Computed values

crystal & space group & case & method & remark & result & lab value \\
\hline
orthorhombic NiRhAs6 & #59 & - & r²SCAN & - & energy of formation -0.3 eV per atom & - \\
orthorhombic DyCoSi2(110) surface & #63 & spin-unpolarized & r²SCAN & - & work function 3.3 eV & - \\
Ga11Si36BC36N12 & Cm & - & r²SCAN & - & volume 10 Å³ per atom & - \\
monoclinic Zn3Al2Se6 & #5 & - & r²SCAN & - & hole self-trapping energy 0.29 eV; depth of the self-trapped hole's level 0.99 eV & - \\
rhombohedral Cd4TeS3(11-20) surface & #160 & - & r2SCAN+rVV10 & - & surface energy 0.4 J/m² & - \\
LaCo3Ga2 & P6/mmm & - & r²SCAN & - & energy of formation -0.3 eV per atom & - \\
monoclinic Sr3Ga2P4 & #15 & - & r2SCAN+rVV10 & - & density 3.94 g/cm³; energy above competing phases -15 meV/atom; cohesive energy 3.96 eV/atom & density = 3.931 g/cm³ (monoclinic, single crystal, 200 K, X-ray density) \\
tetragonal ZnBeS2 & #122 & - & r²SCAN & - & volume 17 Å³ per atom & - \\
monoclinic Ag7Mg(P2O7)4 & #5 & - & r²SCAN & the magnetic order is undecided & largest atomic moment 0.46 μB; magnetisation 0.02 T & - \\
Ba2RhAg & P63/mmc & - & vdW-DF-cx & - & density 5.52 g/cm³; energy above competing phases 83 meV/atom; states at Fermi level 0.27 per eV per atom & - \\
rhombohedral Sm3AlO6 & #148 & - & r²SCAN & - & energy of formation -3.6 eV per atom & - \\
monoclinic Cd8Si8Sb15P & #5 & - & HSEsol & - & energy of formation 0.0 eV per atom & - \\
ZrV2Se4 & Cm & - & r²SCAN & - & bulk modulus 65 GPa & - \\
LuMn6Al6 & Imm2 & - & r²SCAN & - & mean energy of a set of vacancies 1.94 eV & - \\
Sr15Cu8SnO24 & P1 & - & r2SCAN+U & - & computed band gap 1.1 eV & - \\
Sr4CaO5 & R-3m & - & HSE06 & - & computed least direct gap 4.99 eV; computed band gap with spin-orbit coupling 4.81 eV; density 4.76 g/cm³; energy above competing phases 17 meV/atom & - \\
orthorhombic lead carbodiimide & #62 & - & r2SCAN+rVV10 & - & shear modulus 15 GPa; Young's modulus 40 GPa & - \\
hexagonal Ta2BS & #194 & - & r²SCAN & - & volume 14 Å³ per atom & - \\
monoclinic Y4Mg3Rh2 & #10 & - & r²SCAN & - & net moment 0.0 μB per atom & - \\
tetragonal AgPd3S4(121) surface & #84 & - & r²SCAN & - & work function 5.6 eV & - \\
tetragonal Ti4ON4 & #87 & - & r2SCAN+rVV10 & - & volume 10 Å³ per atom & - \\
triclinic Hf15AuC8N8 & #1 & - & r²SCAN & - & bulk modulus 247 GPa & - \\
hexagonal SmMn6Sn6(0001) surface & #191 & - & RPBE & - & work function 4.5 eV & - \\
orthorhombic Sc3HfSi8 & #25 & - & r²SCAN & - & net moment 0.0 μB per atom & - \\
monoclinic Sc5SiSe5 & #12 & neutral selenium vacancy, in the selenium-rich limit & r²SCAN & - & defect formation energy 4.2 eV & - \\
triclinic Li2Cu5Si4O14 & #2 & - & r2SCAN+U & - & energy of formation -2.1 eV per atom & - \\
tetragonal Hf5Zn3 & #123 & - & r2SCAN+rVV10 & - & net moment 0.0 μB per atom & - \\
triclinic barium hexatitanate & #2 & - & the Bethe-Salpeter equation (on r2SCAN's bands) & - & binding energy of the lowest singlet exciton by the Bethe-Salpeter equation 0.605 eV; height of the first bright exciton above the lowest singlet 61 meV; separation of the lowest singlet from the first that isn't dark 61 meV; total oscillator strength of the first bright exciton 0.20 per nm³; best-polarised oscillator strength of the first bright exciton 0.6 per nm³; height of the lowest singlet exciton above the lowest triplet 74.4 meV & - \\
trigonal Mg3Pd4In2 & #164 & - & r2SCAN+rVV10 & - & net moment 0.0 μB per atom & - \\
chalcopyrite copper indium selenide & #122 & - & r2SCAN+rVV10 & - & density 5.77 g/cm³; cohesive energy 3.58 eV/atom; states at Fermi level 0.002 per eV per atom & density = 5.77 g/cm³ (chalcopyrite), cohesive energy = 3.239 eV per atom (heat of atomization) \\
orthorhombic CaPdAl(100) surface & #57 & - & r²SCAN & - & surface energy 0.7 J/m² & - \\
triclinic Ag8InGa7O16 & #1 & - & r2SCANh & - & volume 14 Å³ per atom & - \\